First-principles data

formula & space group & functional & Hill shear modulus [GPa] & Young's modulus (Voigt–Reuss–Hill average) [GPa] & maximum phonon frequency at Γ (simulation cell) [1/cm] & total energy with respect to the Pmm2-ordered phase [meV per atom] \\
\hline
Al₄PAs₂Sb & Aem2 & PET-MAD-S 1.6+D3(BJ) (machine-learned potential) & 38.44 & 96.65 & 403.0 & 5.922 \\